Computed values

| formula | system | functional | shortest C-Ru bond length between adsorbate and surface [Å] | shortest H-Ru bond length between adsorbate and surface [Å] | largest Δd(C-H) on adsorption [Å] |
|---|---|---|---|---|---|
| CH2 adsorbed on bare Ru(0001) | coverage 0.99 per nm², intact | r2SCAN+rVV10 | 2.06 | 1.80 | 0.135 |